We ran LAK with a full core hole on r2SCAN geometries on an O atom (neighbours Zn at 1.86 Å (which has 4 O), In at 2.03 Å (5 O), In at 2.12 Å (5 O); 2.11 Å from the defect) at an O vacancy (charge +2; the missing O was bonded to 3 In; nearest metals In at 2.1 Å, In at 2.1 Å, In at 2.7 Å, Zn at 3.0 Å and In at 3.8 Å) in amorphous In-Zn oxide (In:Zn = 5:1) (1 eV broadening, energy scale calibrated to ZnO's measured peak) (remark: not checked against measurements; a learned potential made the glass) and found that its peak cross-section of the O K-edge absorption (1st of 2 peaks) is 1.06 Mb and its peak cross-section of the O K-edge absorption (2nd of 2 peaks) is 0.68 Mb.
We ran r2SCAN with half a core hole on an O atom (neighbours Ga at 1.79 Å (which has 4 O), Zn at 2.05 Å (4 O), In at 2.15 Å (5 O), Zn at 2.39 Å (4 O)) in amorphous In-Ga-Zn oxide (In:Ga:Zn = 1:1:2) (defect-free, quenched sample 7, 1 eV broadening, energy scale calibrated to ZnO's measured peak) (remark: not checked against measurements; a learned potential made the glass) and found that its peak cross-section of the O K-edge absorption (1st of 3 peaks) is 0.64 Mb, its peak cross-section of the O K-edge absorption (2nd of 3 peaks) is 0.83 Mb and its peak cross-section of the O K-edge absorption (3rd of 3 peaks) is 1.03 Mb.
We ran r2SCAN with a full core hole on an O atom (neighbours Ga at 1.92 Å (which has 4 O), In at 2.15 Å (5 O), Ga at 2.18 Å (5 O), In at 2.19 Å (5 O); 2.5 Å from the defect) at an O vacancy (charge +2; the missing O was bonded to 1 In and 2 Ga; nearest metals In at 2.2 Å, Ga at 2.7 Å, Ga at 2.8 Å, In at 3.3 Å and Ga at 3.5 Å) in amorphous In-Ga-Zn oxide (In:Ga:Zn = 1:4:1) (1 eV broadening, energy scale calibrated to ZnO's measured peak) (remark: not checked against measurements; a learned potential made the glass) and found that its peak cross-section of the O K-edge absorption (1st of 4 peaks) is 0.82 Mb, its peak cross-section of the O K-edge absorption (2nd of 4 peaks) is 0.89 Mb, its peak cross-section of the O K-edge absorption (3rd of 4 peaks) is 0.81 Mb and its peak cross-section of the O K-edge absorption (4th of 4 peaks) is 0.42 Mb.
When an O atom (neighbours Ga at 1.87 Å (which has 4 O), Zn at 1.89 Å (4 O), In at 2.06 Å (5 O); 3.23 Å from the defect) at an O vacancy (charge 0; the missing O was bonded to 1 Ga and 3 Zn; nearest metals Zn at 1.7 Å, Ga at 1.8 Å, Zn at 2.2 Å, Zn at 3.3 Å and Zn at 3.5 Å) in amorphous InGaZnO4 with a low mass density of 5.53 g cm⁻³ (1 eV broadening, energy scale calibrated to ZnO's measured peak) is calculated with LAK with a full core hole on r2SCAN geometries (remark: not checked against measurements; a learned potential made the glass), the peak cross-section of the O K-edge absorption (1st of 4 peaks) is 0.84 Mb, the peak cross-section of the O K-edge absorption (2nd of 4 peaks) is 0.74 Mb, the peak cross-section of the O K-edge absorption (3rd of 4 peaks) is 0.79 Mb and the peak cross-section of the O K-edge absorption (4th of 4 peaks) is 0.34 Mb.
We ran r2SCAN with half a core hole on an O atom (neighbours In at 2.11 Å (which has 5 O), In at 2.20 Å (6 O), In at 2.24 Å (6 O), In at 2.27 Å (6 O)) in amorphous oxide with a metal composition of In:Ga:Zn = 10:1:1 (defect-free, quenched sample 5, 1 eV broadening, energy scale calibrated to ZnO's measured peak) (remark: not checked against measurements; a learned potential made the glass) and found that its peak cross-section of the O K-edge absorption (1st of 2 peaks) is 1.08 Mb and its peak cross-section of the O K-edge absorption (2nd of 2 peaks) is 1.02 Mb.
We ran r2SCAN with half a core hole on an O atom (neighbours In at 2.07 Å (which has 6 O), In at 2.09 Å (6 O), In at 2.13 Å (6 O)) in a-In-Ga-O (cation ratio In:Ga = 2:1) (defect-free, quenched sample 7, 1 eV broadening, energy scale calibrated to ZnO's measured peak) (remark: not checked against measurements; a learned potential made the glass) and found that its peak cross-section of the O K-edge absorption (1st of 4 peaks) is 0.90 Mb, its peak cross-section of the O K-edge absorption (2nd of 4 peaks) is 0.83 Mb, its peak cross-section of the O K-edge absorption (3rd of 4 peaks) is 0.79 Mb and its peak cross-section of the O K-edge absorption (4th of 4 peaks) is 0.56 Mb.
When an O atom (of a hydroxyl; neighbours Ga at 1.97 Å (which has 5 O), In at 2.22 Å (6 O), In at 2.47 Å (6 O); H at 0.975 Å; 0.97 Å from the defect) at interstitial H (charge +1; as a hydroxyl; nearest metals Ga at 2.4 Å, In at 2.6 Å, Ga at 2.7 Å, Ga at 2.7 Å and In at 3.2 Å) in amorphous oxide with a metal composition of In:Ga:Zn = 3:2:1 (1 eV broadening, energy scale calibrated to ZnO's measured peak) is calculated with r2SCAN with half a core hole (remark: not checked against measurements; a learned potential made the glass), the peak cross-section of the O K-edge absorption (1st of 3 peaks) is 1.16 Mb, the peak cross-section of the O K-edge absorption (2nd of 3 peaks) is 1.18 Mb and the peak cross-section of the O K-edge absorption (3rd of 3 peaks) is 0.96 Mb.
We ran r2SCAN with half a core hole on the mean spectrum of 8 random O atoms in a-In-Ga-O (cation ratio In:Ga = 1:2) (defect-free, quenched sample 2, 1 eV broadening, energy scale calibrated to ZnO's measured peak) (remark: not checked against measurements; a learned potential made the glass) and found that its peak cross-section of the O K-edge absorption (1st of 2 peaks) is 0.91 Mb and its peak cross-section of the O K-edge absorption (2nd of 2 peaks) is 0.87 Mb.
When an O atom (neighbours Ga at 1.83 Å (which has 4 O), In at 2.13 Å (5 O), In at 2.16 Å (5 O)) in amorphous In-Ga-Zn oxide (In:Ga:Zn = 2:1:1) (defect-free, quenched sample 7, 1 eV broadening, energy scale calibrated to ZnO's measured peak) is calculated with r2SCAN with half a core hole (remark: not checked against measurements; a learned potential made the glass), the peak cross-section of the O K-edge absorption (1st of 4 peaks) is 0.91 Mb, the peak cross-section of the O K-edge absorption (2nd of 4 peaks) is 1.14 Mb, the peak cross-section of the O K-edge absorption (3rd of 4 peaks) is 1.02 Mb and the peak cross-section of the O K-edge absorption (4th of 4 peaks) is 0.50 Mb.
When an O atom (neighbours Ga at 1.81 Å (which has 4 O), Zn at 2.03 Å (4 O), In at 2.07 Å (5 O)) in amorphous oxide with a metal composition of In:Ga:Zn = 2:1:3 (defect-free, quenched sample 7, 1 eV broadening, energy scale calibrated to ZnO's measured peak) is calculated with r2SCAN with a full core hole (remark: not checked against measurements; a learned potential made the glass), the peak cross-section of the O K-edge absorption (1st of 3 peaks) is 0.66 Mb, the peak cross-section of the O K-edge absorption (2nd of 3 peaks) is 1.02 Mb and the peak cross-section of the O K-edge absorption (3rd of 3 peaks) is 0.74 Mb.
We ran LAK with a full core hole on r2SCAN geometries on an O atom (neighbours Zn at 1.98 Å (which has 4 O), In at 2.06 Å (5 O), In at 2.10 Å (5 O); 2.53 Å from the defect) at an O vacancy (charge 0; the missing O was bonded to 2 In and 2 Zn; nearest metals In at 2.0 Å, Zn at 2.0 Å, Zn at 2.1 Å, In at 2.4 Å and Zn at 3.4 Å) in a-In-Zn-O (cation ratio In:Zn = 1:2) (1 eV broadening, energy scale calibrated to ZnO's measured peak) (remark: not checked against measurements; a learned potential made the glass; it may ionize in a larger cell) and found that its peak cross-section of the O K-edge absorption (1st of 3 peaks) is 0.89 Mb, its peak cross-section of the O K-edge absorption (2nd of 3 peaks) is 0.65 Mb and its peak cross-section of the O K-edge absorption (3rd of 3 peaks) is 0.50 Mb.
When an O atom (neighbours Ga at 1.86 Å (which has 4 O), In at 2.09 Å (5 O), In at 2.22 Å (5 O); 2.57 Å from the defect) at an O vacancy (charge 0; the missing O was bonded to 3 In and 1 Ga; nearest metals Ga at 1.6 Å, In at 2.0 Å, In at 2.3 Å, In at 2.7 Å and Ga at 3.4 Å) in a-In-Ga-O (cation ratio In:Ga = 3:1) (1 eV broadening, energy scale calibrated to ZnO's measured peak) is calculated with LAK with a full core hole on r2SCAN geometries (remark: not checked against measurements; a learned potential made the glass; it may ionize in a larger cell), the peak cross-section of the O K-edge absorption (1st of 3 peaks) is 0.89 Mb, the peak cross-section of the O K-edge absorption (2nd of 3 peaks) is 0.87 Mb and the peak cross-section of the O K-edge absorption (3rd of 3 peaks) is 0.49 Mb.
When an O atom (of a hydroxyl; neighbours Zn at 1.98 Å (which has 4 O), Zn at 2.05 Å (4 O), Zn at 2.08 Å (4 O); H at 0.997 Å; 1.0 Å from the defect) at interstitial H (charge +1; as a hydroxyl; nearest metals Zn at 2.4 Å, Zn at 2.4 Å, Zn at 2.5 Å, Ga at 2.6 Å and Zn at 2.6 Å) in amorphous oxide with a metal composition of In:Ga:Zn = 1:3:6 (1 eV broadening, energy scale calibrated to ZnO's measured peak) is calculated with LAK with a full core hole on r2SCAN geometries (remark: not checked against measurements; a learned potential made the glass), the peak cross-section of the O K-edge absorption (1st of 3 peaks) is 1.02 Mb, the peak cross-section of the O K-edge absorption (2nd of 3 peaks) is 1.47 Mb and the peak cross-section of the O K-edge absorption (3rd of 3 peaks) is 0.46 Mb.
We ran LAK with a full core hole on r2SCAN geometries on an O atom (neighbours Zn at 1.89 Å (which has 4 O), In at 2.12 Å (5 O), Zn at 2.13 Å (5 O), In at 2.32 Å (6 O)) in a-In-Zn-O (cation ratio In:Zn = 2:1) (defect-free, quenched sample 7, 1 eV broadening, energy scale calibrated to ZnO's measured peak) (remark: not checked against measurements; a learned potential made the glass) and found that its peak cross-section of the O K-edge absorption (1st of 3 peaks) is 1.17 Mb, its peak cross-section of the O K-edge absorption (2nd of 3 peaks) is 0.89 Mb and its peak cross-section of the O K-edge absorption (3rd of 3 peaks) is 0.40 Mb.
When an O atom (neighbours Ga at 1.86 Å (which has 4 O), Ga at 2.01 Å (5 O), Zn at 2.07 Å (4 O), Zn at 2.37 Å (4 O)) in a-Ga-Zn-O (cation ratio Ga:Zn = 1:2) (defect-free, quenched sample 3, 1 eV broadening, energy scale calibrated to ZnO's measured peak) is calculated with r2SCAN with a full core hole (remark: not checked against measurements; a learned potential made the glass), the peak cross-section of the O K-edge absorption (1st of 2 peaks) is 1.36 Mb and the peak cross-section of the O K-edge absorption (2nd of 2 peaks) is 0.58 Mb.
We ran r2SCAN with half a core hole on an O atom (neighbours Ga at 1.87 Å (which has 4 O), Ga at 1.89 Å (4 O), Ga at 2.03 Å (5 O), Zn at 2.49 Å (5 O)) in a-Ga-Zn-O (cation ratio Ga:Zn = 5:1) (defect-free, quenched sample 8, 1 eV broadening, energy scale calibrated to ZnO's measured peak) (remark: not checked against measurements; a learned potential made the glass) and found that its peak cross-section of the O K-edge absorption (1st of 3 peaks) is 1.02 Mb, its peak cross-section of the O K-edge absorption (2nd of 3 peaks) is 1.02 Mb and its peak cross-section of the O K-edge absorption (3rd of 3 peaks) is 0.43 Mb.